DFT results

p(2×2)-O/Ir(111) (0.25 ML, fcc hollow), surface O atom (bonded to Ir, and to C of the adsorbate; 0.8 Å above the adsorbate-free surface's top heavy atom) beside reacted CF2 (split into CF (on Ir and O) and F (on Ir)), coverage 0.98 per nm² by r²SCAN+rVV10 (remark: other products may be lower) -> O-Ir bond distance 2.17 Å, bond length between surface O and adsorbate C 1.24 Å